First-principles data

FeC₆O₄Cl₂·3H₂O [C2/c] by r2SCAN+U+rVV10 shifted to the HSE06 gap -> refractive index n at 24° from [100] (λ = 589 nm) 1.76, refractive index nb at 589 nm 1.86, RI at 589 nm (27° from the c axis) 2.20
Nb₃MgO₈ [Cm] by r2SCAN shifted to the HSE06 gap -> real part of the refractive index at 589 nm with the electric field 3° off the b axis 1.02, refractive index n at 8° from [100] (λ = 589 nm) 1.07, principal refractive index at 589 nm (axis nearly normal to the ab plane) 2.14
YZrSbO6 [P-31c] by r2SCAN shifted to the HSE06 gap -> RI at 589 nm (polarization ⊥ c) 1.99, index of refraction for c-polarized light (589 nm) 1.88
KS₂F₉ [P1̄] by r2SCAN+rVV10 shifted to the HSE06 gap -> refractive index n at 18° from [100] (λ = 589 nm) 1.49, RI at 589 nm (19° from the c axis) 1.54, real part of the refractive index at 589 nm with the electric field 34° off the b axis 1.58
YBiO2S [P3m1] by r2SCAN shifted to the HSE06 gap -> RI at 589 nm (polarization ⊥ c) 2.66, index of refraction for c-polarized light (589 nm) 2.73
MgGeN2 [Cm] by r2SCAN shifted to the HSE06 gap -> RI at 589 nm (26° from the c axis) 2.18, refractive index n at 17° from [100] (λ = 589 nm) 2.21, refractive index nb at 589 nm 2.22
ScPb₂NaCl₈ [P2/m] by r2SCAN shifted to the HSE06 gap+SOC -> RI at 589 nm (35° from the c axis) 1.98, refractive index nb at 589 nm 1.99, refractive index n at 35° from [100] (λ = 589 nm) 1.99
Li3Co3CrO8 [C2/m] by r2SCAN+U shifted to the HSE06 gap -> refractive index nb at 589 nm 2.68, index of refraction at 589 nm for light polarized perpendicular to the ab-plane 2.31, refractive index na at 589 nm 2.59